Simulation summary

HSE06 predicts that Cu2ZnSiTeS3 (Cm, No. 8) has a calculated minimum direct energy gap of 1.90 eV and a calculated electronic band gap Eg with SOC included of 1.84 eV.

HSE06 predicts that NbV3O8 (Cm, No. 8) has a formation enthalpy of -2.68 eV/atom.